Computed values

Task: estimate the LDA result for polar orthorhombic (Pca21) Hf0.5Zr0.5O2 with Sr on 6.25% of the cation sites and Ta on 12.5% of the cation sites (stress-free, one quasi-random Hf13Zr13Ta4Sr2O64 cell).
Answer: mean static permittivity (at fixed strain) 25.6, static permittivity along the long axis a (at fixed strain) 21.4, static permittivity along b (at fixed strain) 29.0 and static permittivity along the polar axis c (at fixed strain) 26.5

Task: estimate the DD-r2SCAN result for an osmium-for-titanium substitution (OsTi) in tetragonal SrTiO3 (space group No. 140) (net spin 3 μB at charge +1 and 2 μB at charge 0) (remark: the carrier changes its orbital on the way; depends on the cell's size; may include a distortion of the host itself; such barriers missed their lab check, and real ones can be far lower).
Answer: Marcus capture barrier (electron capture at charge +1) 0.00 eV, classical capture barrier from the configuration-coordinate curves (hole capture at charge 0) 1.20 eV and Marcus capture barrier (hole capture at charge 0) 1.20 eV

Task: estimate the RPBE//rev-vdW-DF2 result for Si2H6 adsorbed on Ni/Si-terminated NiSi(111) precovered with 6.9 Cl per nm² (1.16 nm² cell) (remark: the same calculation in rev-vdW-DF2 missed its lab check on clean surfaces; an adsorbed state may be short-lived; it binds differently on the clean surface).
Answer: change in adsorption energy from the clean surface (positive if weaker) 0.20 eV

Q: What does LAK on r2SCAN geometries give for an O atom (bonded to 2 In and 1 Ga; 2.98 Å from the defect) at an O vacancy holding one H (charge +1; as H on metal; the missing O was bonded to 3 In and 1 Ga; nearest metals In at 2.1 Å, In at 2.1 Å, Ga at 2.4 Å, In at 2.6 Å and In at 3.6 Å) in a-In-Ga-O (cation ratio In:Ga = 3:1) (remark: such values missed their lab check; a learned potential made the glass)?
A: The quadrupole coupling C_Q of ¹⁷O is 5.46 MHz.

Task: estimate the ωB97M-V//ωB97X-D3(BJ) result for the gas-phase abstraction MoO2(acac)2 + CH3 → MoO2(CH3C(O)CHC(CH2)O)(acac) + CH4 (acac: acetylacetonate).
Answer: Eckart tunneling factor at the highest transition state (100 °C) 7.1, Eckart tunneling factor at the highest transition state (200 °C) 3.2, Eckart tunneling factor at the highest transition state (300 °C) 2.2 and Eckart tunneling factor at the highest transition state (400 °C) 1.8

Task: estimate the rev-vdW-DF2 result for OH* → H* + O* on Si-terminated Mo3Si(110) with 17.7 Si/nm² preadsorbed (1.35 nm² cell) (remark: the search may have missed a lower arrangement of the layer; the barrier may be too low, as DFT didn't follow the whole path).
Answer: O-H distance in the transition state (breaking bond) 1.62 Å, magnitude of the transition state's imaginary frequency (rigid slab) 455 cm-1, net Bader charge on the adsorbate in the transition state -1.63 e and zero-point correction to the forward barrier -0.15 eV

Q: What does HISS give for vacant O site near the junction of HfSiO4 with the (001) surface of Si (0.4 Å into the amorphous HfSiO4 from interface 1, the upper (001) face of Si against HfSiO4) (remark: one site in one model; a metastable level in HSE06; the same calculation in HSE06 missed its lab check)?
A: The transition level above valence band of Si (+1/0) is 0.15 eV.

Q: What does PBE0-D3(BJ)/SMD//B3LYP-D4 give for H3PO4-mediated Sc–N bond scission in the ScN model cluster ScF2(H2O)-NHSc(OH)2(H2O) in water (3 further explicit waters, etchant at 1 mol/L, a path on which the metal first binds the new group) (remark: this method missed its lab check; includes the metal's uptake of water; the metal may hold too few waters; forms with a further bridge, which can be much lower, were left out)?
A: The Gibbs energy of the reactant complex relative to the separated reactants (25 °C) is -111.9 kJ/mol, the Gibbs energy of the first transition state relative to the separated reactants (Sc-O forms, 25 °C) is -99.5 kJ/mol, the Gibbs energy of the intermediate relative to the separated reactants (with the bond whole and a new group other than water on the metal, 25 °C) is -131.3 kJ/mol, the Gibbs energy of the second transition state relative to the separated reactants (Sc-N breaks and H transfer, 25 °C) is -80.3 kJ/mol and the Gibbs energy of the product complex relative to the separated reactants (25 °C) is -182.2 kJ/mol.

Task: estimate the RPBE//rev-vdW-DF2 result for the reaction Ir(C2H4)2(acac)* → Ir(CH3C(O)CC(CH3)O)(C2H4)2* + H* on Ir(111) precovered with 15.5 Zn per nm² (1.61 nm² cell, acac: acetylacetonate) (remark: the barrier may be far too high, as the path may not begin at the reactant's lowest pose; it binds differently on the clean surface).
Answer: energy of the transition state less that on the clean surface, both relative to the gas 2.15 eV

Q: What does LAK on r2SCAN geometries give for a Zn atom (bonded to 6 O at 1.95 to 2.39 Å) in a-Ga-Zn-O (cation ratio Ga:Zn = 5:1) (defect-free, quenched sample 5) (remark: such values missed their lab check; a learned potential made the glass)?
A: The quadrupole coupling C_Q of ⁶⁷Zn is 13.2 MHz.

Task: estimate the HSE06 result for an O vacancy with added 2 H near the interface of amorphous Al2O3 on ZnO(11-20) (0.5 Å into the amorphous Al2O3 from interface 1) (remark: one site in one model; a metastable level; this method missed its lab check).
Answer: transition level above valence band of ZnO (+1/0) 1.09 eV

Task: estimate the r2SCAN+rVV10 result for the band of the O-H stretch of OH bonded to Hf (the highest in wavenumber of 3 such; one mode per cell) at the reacting site before the step Hf-O-H* + SiH(NMe2)3 → Hf-O-SiH(NMe2)2* + HNMe2 (earlier: HfCl4 binds at O-H and loses Cl as HCl, then H2O replaces the grafted group's Cl with OH, releasing HCl (three times)) on α-cristobalite SiO2(101) surface with 4.9 single silanol groups per nm² (1.6 nm² cell) (remark: such values missed their lab check in r2SCAN+rVV10).
Answer: harmonic wavenumber 3928 cm-1, anharmonic wavenumber (Morse estimate) 3743 cm-1 and harmonic wavenumber with D in place of H 2864 cm-1

Task: estimate the PBE0-D3(BJ)//ωB97X-D3(BJ) result for the entrance-channel complex of gas-phase protonolysis, MoO2I2 + CH3CH(CH3)OH → MoO2(CH3CH(CH3)O)I + HI (singlet) (remark: not checked against measurements).
Answer: enthalpy at 298 K relative to the separated reactants -45.3 kJ/mol

Task: estimate the RPBE result for BAs (space group F-43m) (in compression along [111], other stresses relaxed) (remark: not checked against measurements).
Answer: ideal compressive strength (first peak of the true stress) 79.0 GPa and engineering compressive strain at the peak stress 22 %

Task: estimate the r2SCAN on HSE06 geometries result for a manganese-for-titanium substitution (MnTi) in rutile TiO2 (charge +1, spin 2, about C1 symmetry, nucleus: O with 3 Ti at 1.94 to 1.99 Å, 4.13 Å from the atom with the most spin, mean of 4 alike) (remark: a lower, rearranged state exists).
Answer: quadrupole coupling eQVzz/h of ¹⁷O 1.33 MHz and net spin on the atom (in its Voronoi cell) 0.029 electrons

Q: What does HSE06 give for the nitrogen-hafnium pair (NO–HfY) in cubic Y2O3 (charge -1, spin 1/2, on the Y site with 6 O at a mean 2.28 Å, about C1 symmetry, nucleus: Y with 6 O at 2.28 to 2.36 Å, with the most spin) (remark: hardly checked against measurements for such a metal; the orbital term is left out, and may be large; the isotropic part lacks core polarization)?
A: The isotropic ⁸⁹Y hyperfine coupling a is -46.0 MHz and the axial ⁸⁹Y hyperfine coupling b (A∥ = a + 2b) is -2.10 MHz.

Task: estimate the DD-PBE0 result for hydrogen interstitial defect in a-In-Si-O, In/Si = 14/1 (152-atom sample no. 2) (remark: a learned potential made the glass; not checked against measurements).
Answer: transition level below conduction band (+1/-1, between each charge's most stable site, counting only the hydride at -1) -1.02 eV and transition level below conduction band (+1/-1, between each charge's most stable site) -0.52 eV

Task: estimate the RPBE at r2SCAN's lattice result for N on O's site next to Zn on In's site in bixbyite In2O3 (space group Ia-3) (charge +4, C1 symmetry, local vibrational mode: the highest of 4 found about its light atoms) (remark: its lab check passed, but had no case like this; the defect has a further local mode, which wasn't calculated).
Answer: harmonic wavenumber 1277 cm-1

Q: What does PBEsol on HSE06 geometries give for chromium on a lattice site (CrC) in diamond (C) (charge 0, spin 1, about Td symmetry, nucleus: Cr with 12 C at 1.78 to 2.57 Å, part of the defect and with the most spin)?
A: The net spin on the atom (in its Voronoi cell) is 1.803 electrons.

Q: What does r2SCAN+rVV10 give for one Br atom on free-standing graphene with a four-atom hole (one C and its three neighbours) (at the transition state for passing through) (remark: bonds of the sheet break open)?
A: The distance from the sheet's mid-plane is 0.00 Å, the Bader charge of Br is 0.39 e, the magnetic moment in the PAW sphere of Br is 0.00 μB, the shortest distance from the guest Br to the sheet's C is 1.84 Å, the largest displacement of an atom of the sheet is 0.52 Å and the deformation energy of the sheet is 2.06 eV.

Q: What does r2SCAN give for platinum diffusing interstitially in O1 Zn1 (path: the lowest for long-range travel within one plane, charge 0) (remark: a rival form or path lies close; not checked against measurements)?
A: The migration volume (positive if pressure raises the barrier) is -0.1 Å³, the slope of the migration barrier with tensile biaxial strain in the (001) plane is -58 meV/%, the slope of the migration barrier with tensile strain under uniaxial stress along [100] (minimum over orientations) is -37 meV/% and the slope of the migration barrier with tensile strain under uniaxial stress along [100] (maximum over orientations) is 6 meV/%.

Q: What does rev-vdW-DF2//r2SCAN+rVV10 give for O3 on InP(100)(2×2) terminated by P dimers carrying one H per dimer (coverage 0.72 per nm², reacted: split into O (on In and P) and 2 × O (on P), 2 O-O bonds opened) (remark: not checked against measurements; other products may be lower)?
A: The reactive adsorption energy from the gas (negative if exothermic) is -9.07 eV.

Task: estimate the r2SCAN+rVV10 result for the etch step (*Si)3SiH + NF2(g) → (*Si)3Si• + NHF2(g) (NF2• taking H) on H-covered Si(111) with one adatom bound to each topmost Si (1.15 nm² cell).
Answer: zero-point correction to the activation barrier (from the adsorbed state) -0.05 eV, zero-point correction to the transition-state energy (relative to the separated reactants) -0.04 eV, zero-point correction to the adsorption energy before reaction 0.02 eV and zero-point correction to the reaction energy (from the separated reactants to the separated products) 0.15 eV

Q: What does ωB97X-D3(BJ) give for the transition state of the gas-phase abstraction Al(CH3CH(CH3)O)(CH3)2 + H → Al(CH3CH(CH2)O)(CH3)2 + H2 (doublet path)?
A: The C-H distance (breaking bond) is 1.42 Å, the C-H Mayer bond order (breaking bond) is 0.42, the H-H distance (forming bond) is 0.93 Å and the H-H Mayer bond order (forming bond) is 0.52.